First-principles data

According to the study of a defect (r²SCAN, against HSE06's band edges), a Mg_Ga center in wurtzite GaN (space group No. 186) has an energy of formation of the defect with the Fermi energy at the gap centre, in the growth limit that favours it of 0.85 eV.
At the the study of a defect (r²SCAN, against HSE06's band edges) level, a Cu_Zn center in cubic CdZn3Se4 (space group No. 215) shows an energy of formation of the defect with the Fermi energy at the gap centre, in the growth limit that favours it of 0.29 eV.
According to the study of a defect (r²SCAN, against HSE06's band edges), Pd on Zr's site in Zr2ON2 (space group C2/m) has an energy of formation of the defect with the Fermi energy at the gap centre, in the growth limit that favours it of 4.73 eV, a defect emission peak energy of 0.74 eV and a classical capture barrier of 0.14 eV.